First-principles data

LaRhSiN in No. 129, (100) slab, t_film = 4.0 Å / r2SCAN / work function Φ 3.08 eV
SrGeF₆ in No. 166 / BEEF-vdW (remark: doubtful: it includes the strain energy of another functional's geometry) / E_f -3.14 eV atom⁻¹
Ni₃Cu in No. 123, (110) slab, t_film = 8.7 Å / PET-OMat-S (machine-learned potential) / surface energy 2.24 J m-2
Sr₃FeN₃ in No. 176, V_{N}⁰, 28-atom simulation cell, with respect to the elemental phases / SOGGA (remark: doubtful: it includes the strain energy of another functional's geometry) / defect formation energy 2.46 eV